First-principles data

Calculations on AgF5GaRb (Pmmm, orthorhombic) with GGA-PBEsol (remark: doubtful) yield a hole mass (harmonic mean over directions) of 6.306 m_e.

With r²SCAN+D3(BJ), we obtain for Cs2CaBrClI2 (Immm) (remark: doubtful) a hole mass (harmonic mean over directions) of 1.399 m_e.

With DFT-LDA, we obtain for LiHgBr3 (C2/m) a hole mass (harmonic mean over directions) of 0.762 m_e.

With r²SCAN+SOC, we obtain for AuFRb2 (Cmcm, orthorhombic) a hole mass (harmonic mean over directions) of 0.772 m_e.

Calculations on O2Rb2Zn (Ibam, orthorhombic) with GGA-PBEsol (remark: doubtful) yield a hole mass (harmonic mean over directions) of 5.247 m_e.

With r²SCAN-L, we obtain for AlN6Sc4Y (P-3m1, trigonal) (remark: doubtful: the gap is so narrow that the bands may be inverted) a hole mass (harmonic mean over directions) of 0.424 m_e.

With r²SCAN, we obtain for Ba2Ca2P2O (I4/mmm) a hole mass (harmonic mean over directions) of 0.336 m_e.

Calculations on Br2ClTl3 (P-3m1, trigonal) with PBEsol+SOC (remark: doubtful) yield a hole mass (harmonic mean over directions) of 0.342 m_e.

Calculations on O8P2SrZr (C2/m, monoclinic) with r²SCAN+D3(BJ)-ATM (remark: doubtful) yield a hole mass (harmonic mean over directions) of 5.465 m_e.

With DFT-LDA, we obtain for Br5Ca4P (C2/m, monoclinic) (remark: doubtful) a hole mass (harmonic mean over directions) of 0.718 m_e.

Calculations on NaRbSb2Zn2 (P-3m1, trigonal) with GAM yield a hole mass (harmonic mean over directions) of 0.061 m_e, a shear modulus (Hill average) of 14.53 GPa, a Young's modulus (Hill average) of 35.67 GPa, an elastic constant C11 of 68.31 GPa and an elastic constant C12 of 17.83 GPa.

With GGA-PBEsol, we obtain for CaF4Tl2 (I4/mmm, tetragonal) a hole mass (harmonic mean over directions) of 1.855 m_e.